Computed values

Crystal  Space group  Method  Remark  Result
Bi$_2$Te$_3$(0001) [R-3m] on ZnGeO$_3$(0001) [R-3]  -  r²SCAN+rVV10 with HSE06 band edges  -  valence-band offset (Bi$_2$Te$_3$ minus ZnGeO$_3$) 1.86 eV; conduction-band offset (Bi$_2$Te$_3$ minus ZnGeO$_3$) -2.34 eV
ZrNI on MgAl2Se4  -  r²SCAN+rVV10 with HSE06 band edges  this method failed a lab check: barrier for holes  valence-band offset (MgAl$_2$Se$_4$ minus ZrNI) -0.00975 eV
Co$_3$O$_4$(100) [Fd-3m] on BaTiO$_3$(100) [P4mm]  -  r²SCAN+rVV10 with HSE06 band edges  -  valence-band offset (Co$_3$O$_4$ minus BaTiO$_3$) -0.365 eV; conduction-band offset (Co$_3$O$_4$ minus BaTiO$_3$) -0.448 eV
I4/mmm In(001) on I-43d Cu15Si4(110), fit 4  -  r²SCAN+rVV10  -  W$_{sep}$ 2.02 J/m2; minimum interfacial distance 2.54 angstrom; contact potential difference V$_{CPD}$ -0.326 eV
rhombohedral N1 Ti3  R-3c  r2SCAN  -  calculated VBM–CBM gap 0.00 eV
orthorhombic Ga1 O6 Y3  Cmc2$_1$  r2SCAN  -  bulk modulus B$_0$ 150 GPa
Lu$_3$Si$_5$/InAlAs$_2$(001) Schottky junction  -  r²SCAN with HSE06 band edges  this method failed a lab check: a barrier's change between two contacts on one III–V crystal; this method failed a lab check: a barrier's change between two nitrides or other such compounds on Si or Ge  n-SBH 0.871 eV; p-SBH 0.489 eV
(100)-oriented orthorhombic Ca1 Mg5 Zn2 surface  Immm  r2SCAN  -  surface energy σ 0.79 J/m2